Computed values

## lone Ag adatom on stepped Hf(0001) at the B step (triangular microfacet)
RPBE results
remark: the same calculation in r2SCAN+rVV10 missed its lab check on metal adatoms
adsorption energy at the step's foot, from the free atom (negative if bound): -2.753 eV

## lone Cr adatom on stepped Pt(111) at the B step (triangular microfacet)
r²SCAN+rVV10 results
remark: this method missed its lab check on metal adatoms; the slab's magnetism may be an artefact
adsorption energy at the step's foot, from the free atom (negative if bound): -4.334 eV